First-principles data

Within r²SCAN, a MgNiSi(011) slab [Pnma, #62] (no spin) is found to have a work function of 3.56 eV.
an Ac₂MgNi₂(110) slab [P4/mbm, #127] (no spin) was studied in r²SCAN, where its work function equals 2.90 eV.